Calculated properties

inward diffusion of F at the Al-terminated γ-TiAl(110) surface, indices of the four-atom cell, 1.5 F atoms/nm², from its most stable site on the surface to that up to 2.15 Å deep
functional: BEEF-vdW on rescaled rev-vdW-DF2 geometries
remark: not checked against measurements
overall ΔE‡ (no ZPE correction): 2.81 eV

the reaction Al(C2H5)2(Cp)* → Al(C2H5)2* + (Cp)* on Al-terminated RuAl(100)
functional: rev-vdW-DF2
remark: this method puts whole depositions too far uphill
ΔE_rxn (species adsorbed separately): 0.17 eV

atomic I adlayer on Si-terminated NiSi2(111), 1.15 nm² cell
functional: harmonic free energies on optB88-vdW//rev-vdW-DF2
remark: not checked against measurements; rough, and ignores reactions; a lower bound, as no denser layer was counted
equilibrium coverage at 200 °C and 10 Pa I2: 7.8 per nm²
equilibrium coverage at 300 °C and 10 Pa I2: 7.8 per nm²

amorphous InGaZnO4 cooled from the melt at 3 K/ps, In atom (bonded to 6 O at 2.13 to 2.40 Å), defect-free, quenched sample 1
functional: r2SCAN with semicore states
remark: such values missed their lab check, which had only other elements; a learned potential made the glass
¹¹⁵In nuclear quadrupole coupling constant (C_Q): 160 MHz

bare monoclinic HfO2(-111), ordered monolayer of the sulfonic acid C10H5F17O3S (R-SO3H → RSO3* + H*, R = 1H,1H,2H,2H-perfluorodecyl, H* on a surface anion), 2.29 molecules per nm², 1 per cell
functional: BEEF-vdW on rev-vdW-DF2 geometries
remark: this kind of calculation missed its lab check; such changes were mostly too negative
change in work function after coating, taken as the vacuum-level step with band bending neglected: -0.26 eV

tricarbonyl(2,3-dimethylbutadiene)ruthenium adsorbed on Si0.5Ge0.5(100)-(2×1), with one H on each dimer atom, coverage 0.82 per nm², intact
functional: ωB97M-V//r2SCAN+rVV10
remark: not checked against measurements; one random arrangement of the alloy
binding energy to the surface (negative if bound): -0.70 eV

loss of one H atom from adsorbed CH3C(CH2)NCCHN to the Co/Si-terminated CoSi(100) surface, leaving CH3C(CH)NCCHN* and H*
functional: RPBE//rev-vdW-DF2
remark: not checked against measurements
ΔE_rxn (species adsorbed separately): 0.44 eV

freestanding ZrO2 membrane with (110) faces and 8 cation layers, derived from the monoclinic P21/c polymorph, with 2 × (O replaced by 2 F) on each face per 39 Å² cell
functional: r2SCAN+rVV10
remark: not checked against measurements
surface stress along the 5.29 Å cell edge (tensile positive): -0.05 N/m
in-plane surface stress normal to the 5.29 Å lattice vector (positive = tensile): -0.54 N/m
absolute value of the shear surface stress τxy with x parallel to the 5.29 Å lattice vector: 0.09 N/m

asymmetric 52.2° grain boundary (3 -4 0)/(2 -11 10) (Σ75) in fcc Ag
functional: r2SCAN
remark: a lower structure may exist; may depend on the cell's size
area-normalised excess volume: 0.32 Å
min. Ag-Ag interatomic distance, d_min: 2.66 Å

gas-phase reaction SiCl3(NiPr2) → SiCl3 + NiPr2
functional: a collision-limit estimate on r2SCAN-D4//PBE0-D3(BJ)
remark: not checked against measurements
log₁₀ of the upper-bound high-pressure-limit rate coefficient in s⁻¹ at 200 °C: -19.1
log₁₀ of the upper-bound high-pressure-limit rate coefficient in s⁻¹ at 300 °C: -12.2
log₁₀ of the upper-bound high-pressure-limit rate coefficient in s⁻¹ at 400 °C: -7.4

otherwise H-covered GaN(000-1), reaction CH3* + H* → CH4(g) (recombinative desorption) at two neighbouring top atoms (N-CH3 and N-H), H on three top atoms in four, 1.05 nm² cell
functional: r2SCAN+rVV10
remark: not checked against measurements
energy change of reaction, final state = separated products: 3.69 eV

bare (0001) surface of α-Al2O3, surface Al atom (bonded to 3 O, and to N of the adsorbate; 0.3 Å above the adsorbate-free surface's top heavy atom) beside intact adsorbed SiH2(NHtBu)2, coverage 0.73 per nm²
functional: HSE06 ΔSCF on r2SCAN+rVV10 geometries
remark: its lab check passed, but had no case like this; partly dissociated, with a bond stretched by over 18%; a bond of the surface opens
Al 2p3/2 binding energy shift relative to the substrate peak: -0.78 eV

a single Rh adatom at an A step (with a square microfacet), with Sn in every second site of its edge, of Rh(111)
functional: PBEsol
remark: the added element's arrangement is assumed
distance to the nearest Rh atom at the step's foot: 2.52 Å
net Bader charge at the bottom of the step: -0.10 e
Hirshfeld spin moment, absolute value, at the step's foot: 0.00 Bohr magnetons

surface reaction CH3N* → CH3* + N* on the Si-terminated IrSi(011) surface (axes b < a < c)
functional: harmonic transition-state theory on rev-vdW-DF2
remark: this method missed its lab check on barriers
log₁₀ of the forward rate constant kf (s⁻¹) at 200 °C: -8.3
log₁₀ of the forward rate constant kf (s⁻¹) at 300 °C: -4.5
log₁₀ of the forward rate constant kf (s⁻¹) at 400 °C: -1.9
log10 of the backward rate constant in site⁻¹ s⁻¹ at 300 °C and unit coverages: -4.7

one Ca interstitial in organosilicate glass (SiCOH) with one CH3 per Si, charge +2, Fermi level at mid-gap, mean over cells' lowest sites
functional: PBEsol on r2SCAN geometries
remark: not checked against measurements; the glass is a bond-switching model
solution energy with bulk calcium as the reference state: -0.67 eV
solution energy relative to a free Ca atom: -2.78 eV

a-SiO2 (4.1 OH/nm²), HfCl4 adsorbed on a full inhibitor layer of acetic acid (bound by AcOH + OH* → C2H3O2* + H2O; 3.4 per nm²), less one molecule per cell,, 1.45 nm² cell
functional: HSE06-D3(BJ)//r2SCAN+rVV10
remark: not checked against measurements; one patch of a glass that a learned potential made; the slab has a lower form
molecular E_ads, negative for exothermic adsorption: -1.24 eV

loss of F⁻ from WH2F3 on gas-phase electron attachment to leave neutral WH2F2
functional: B2GP-PLYP-D3(BJ)//ωB97X-D3(BJ)
remark: not checked against measurements; a ground state's spin is unsure
thermochemical reaction threshold ΔE(0 K): 1.41 eV

gaseous W(CO)5(N2), name: pentacarbonyl(dinitrogen)tungsten
functional: ωB97M-V//ωB97X-D3(BJ)
remark: not checked against measurements
vertical electron affinity (VEA): 0.36 eV
EA_ad (anion is a loosely bound fragment complex): 1.15 eV
anion vertical detachment energy (anion consists of loosely bound fragments): 2.33 eV

isolated Ag adatom on the bare AlN(10-10) surface, unreacted with the surface
functional: HSE06+D3(BJ)//r2SCAN+rVV10
remark: the same calculation in r2SCAN+rVV10 missed its lab check
adatom binding energy Eb, free-atom reference (positive = bound): 1.57 eV

the reaction CH3C* → CH2C* + H* on N/Ti-terminated TiN(100)
functional: optB88-vdW//rev-vdW-DF2
remark: the same calculation in rev-vdW-DF2 missed its lab check; the saddle has no imaginary mode on a rigid slab
activation energy from the adsorbed reactant: 0.94 eV

the gas-phase ion-pair formation e⁻ + GaHMeCl → GaHMe⁺ + Cl⁻ + e⁻
functional: B2GP-PLYP-D3(BJ)//ωB97X-D3(BJ)
remark: not checked against measurements
thermochemical reaction threshold ΔE(0 K): 7.49 eV

bare Ru(0001), benzaldehyde adsorbed, 1.01 nm² cell, gas at 10 Pa
functional: transition-state theory on rev-vdW-DF2//r2SCAN+rVV10
remark: this method missed its lab check on desorption
log10(equilibrium coverage) of the molecularly adsorbed species at 250 °C, as a fraction of sites and with reactions neglected: 0.0

reaction HMe-amd* → Me-amd* + H* on Ni-terminated δ-Ni2Si(100) (axes b < a < c), HMe-amd: N,N'-dimethylacetamidine, Me-amd: N,N'-dimethylacetamidinate
functional: rev-vdW-DF2
remark: not checked against measurements
ΔE_rxn (species adsorbed separately): 0.08 eV

gaseous IrI4⁺, singlet, cation of: iridium tetraiodide
functional: PBE0-D3(BJ)//ωB97X-D3(BJ)
relative electronic energy of the triplet (singlet = 0): 0.48 eV

thermal ALD of RhSi on Si-terminated MnP-type RhSi(011) (axes b < a < c) from Rh(CH2CHCH2)(CO)2, then SiH2Cl2, doses: 10 Pa for 2 s then 100 Pa for 10 s, with 5 s purges
functional: a mean-field microkinetic model on RPBE//rev-vdW-DF2 (worse than guessing on published processes)
remark: this model missed its lab check; growth from the precursor alone may be false; the model has no sink for the precursor's carbon, so any that stays limits growth; some by-products' volatility is assumed; self-limited growth, off the film's composition, with solid C favoured; not yet steady
net per-cycle Rh growth at 200 °C: 0.17 atoms/nm²
net per-cycle Si growth at 200 °C: 0.00 atoms/nm²

diamond cubic Si (Fd-3m), In on Si's site next to interstitial O, charge 0, spin 1/2, about Cs symmetry, nucleus: Si with 4 Si at 2.35 to 2.36 Å, 7.47 Å from the atom with the most spin
functional: r2SCAN on HSE06 geometries
remark: the isotropic part lacks core polarization
²⁹Si isotropic hyperfine coupling constant: -25.2 MHz
²⁹Si anisotropic HFCC A_aniso (A∥ = A_iso + 2A_aniso): -3.58 MHz

Be and Hf co-doped wurtzite GaN (25% and 25% of cation sites, respectively), stress-free, one quasi-random Ga24Be12Hf12N48 cell
functional: r2SCAN
remark: not checked against measurements
open-circuit longitudinal sound velocity along the c axis: 6.23 km/s

scission of surface-bound SiHCH3 into surface-bound CH3 and SiH on Cu(111)
functional: r2SCAN+rVV10//rev-vdW-DF2
remark: the same calculation in rev-vdW-DF2 missed its lab check
activation energy from the adsorbed reactant: 1.26 eV

the gas-phase ion-pair formation e⁻ + In(CH2SiMe3)Cl2 → InCl2⁻ + CH2SiMe3⁺ (rearranged) + e⁻
functional: ωB97M-V//ωB97X-D3(BJ)
remark: not checked against measurements
thermochemical reaction threshold ΔE(0 K): 5.83 eV

elementary step acac* + O* → CH3C(O)CHC(CH2)O* + OH* on the (0001) surface of cobalt, acac: acetylacetonate
functional: harmonic transition-state theory on RPBE//rev-vdW-DF2
remark: the barrier may be too low, as DFT didn't follow the whole path
log10 k_fwd (s⁻¹ per site, unit coverages) at 200 °C: 2.6
log10 k_fwd (s⁻¹ per site, unit coverages) at 300 °C: 4.5
log10 k_fwd (s⁻¹ per site, unit coverages) at 400 °C: 5.8
log10 of the backward rate constant in site⁻¹ s⁻¹ at 300 °C and unit coverages: 7.5

dissociative (e,2e) reaction of gas-phase HfH2F2 leading to neutral HfHF2 and the H⁺ ion
functional: ωB97M-V//ωB97X-D3(BJ)
remark: not checked against measurements
thermochemical reaction threshold ΔE(0 K): 16.91 eV

SnO2 (P42/mnm) heavily doped with Nb to 1.1×10²¹ cm⁻³ (4.17% substitution of Sn), periodic array of neutral dopants, at the undoped r2SCAN lattice, no spin-orbit coupling
functional: TASK on r2SCAN geometries
remark: not checked against measurements; dopant states pin the Fermi level, so the carrier count is an estimate
EF − EC: 0.259 eV